Simulation summary

Ga₃PtV₄ (P4̄m2, #115) was studied in DFT (PBEsol), where its energy of formation equals -0.3 eV per atom.
CoAg6Sn (P3) was studied in r2SCAN meta-GGA, where its volume equals 17 Å³ per atom.
Within r2SCAN meta-GGA, Fe₃MnNbHf (R3m, #160) is found to have an energy of formation of -0.1 eV per atom.
ScTiOsAu (P4/nmm) was studied in DFT (PBEsol), where its net moment equals 0.0 μB per atom.
Within r2SCAN meta-GGA, SnMn₄NbTiSb (P4/mmm, #123) is found to have a net moment of 1.3 μB per atom.
The (101) surface plane of FeCsO₂ (Pnma, #62) was studied in r2SCAN+U, where its surface energy equals 0.7 J/m².
Within r2SCAN+rVV10, AlHg₃CuO₅ (P2₁/c, #14) is found to have an energy of formation of -1.2 eV per atom.
Sn₂GeO₄ (P2₁/c, #14) was studied in r2SCAN+rVV10, where its density equals 6.09 g/cm³, its energy above competing phases equals 73 meV/atom and its cohesive energy equals 4.80 eV/atom.
Within r2SCAN meta-GGA, Ir₂CaO₅ (Pnnm, #58) (remark: the magnetic order is undecided) is found to have a largest atomic moment of 0.30 μB, a magnetisation of 0.00 T, a size of the spin polarisation at Fermi level of 0.00 % and a lead of parallel spins over the best other order of 0.0 meV per magnetic atom.
RhSr₃O₅ (C2/c, #15) was studied in r2SCAN meta-GGA, where its energy of formation equals -2.4 eV per atom.
Within DFT (PBEsol), Ti5SnTe3 (Cm) is found to have a bulk modulus of 75 GPa.
Within r2SCAN meta-GGA, the (211) surface plane of Pd₃Co₂Fe₁₁ (Pm3̄m, #221) is found to have a surface energy of 2.3 J/m².